Calculated properties

DFT (LDA) gives SbSeZr (No. 71) a formation energy from the elements of -1.01 eV/atom. PET-OMAD-S (machine-learned potential) gives lanthanum palladium gallium nitride (LaPdGaN) (No. 129) a lowest ω_opt(Γ) (< 0 if imaginary) of 50.82 cm^-1.